Within r2SCAN, Hf2ZrN (C2/c) is found to have a rigidity modulus of 81 GPa and a modulus of elasticity in tension of 207 GPa.

Si at the Ga position (SiGa) in gallium bismuth arsenide Ga8BiAs7 (F-43m) was studied in a hydrogen-like model (on r²SCAN's band mass) (remark: a hydrogen-like estimate), where its donor ionisation energy EC − ED calculated with HSE06 equals 0.00 eV and its distance of the deepest charge transition level from the closer band edge, calculated with HSE06 equals 0.00 eV.